Computed values

| compound | space group | system | method | remark | result |
|---|---|---|---|---|---|
| Pb2ZnS2Se | Cmc2_1 | (001) biaxial strain, ε = -1.5% | r²SCAN | - | electron effective mass 0.39 m_e |
| MgCuZn2O4 | I-42m | pressurized to 2 GPa | r²SCAN | - | lattice constant a 4.460 Å; lattice constant c 9.340 Å; density 5.053 g/cm³; mean distance to the nearest neighbour 1.959 Å; shortest distance from Cu to its first shell of neighbours 1.971 Å; longest distance from Cu to its first shell of neighbours 1.971 Å |
| Na2Li2MgZnTe4 | Cm | - | PBE0 | - | calculated band gap 2.68 eV |
| GdInCl6 | C2/c | - | MACE-MPA-0+D3(BJ) (machine-learned potential) | - | formation energy -1.91 eV/atom |
| FeMg5Cd | Ama2 | - | GGA-PBEsol | not the ground state | magnetic moment 0.25 μB/atom |
| Ca2MnO3 | Immm | uniaxial [010] strain of +3.6% | GGA-PBEsol | - | largest spin moment on one atom 4.082 μB; energy relative to the unstrained cell 8.118 meV/atom; uniaxial stress, positive in tension 5.490 GPa |
| CdMgO2 | Cmc21 | - | GGA-PBEsol | - | bulk modulus 121 GPa |
| Ga5BP4Sb2 | Pmm2 | - | PET-OMat-S (machine-learned potential) | - | elastic Debye temperature 336.6 K |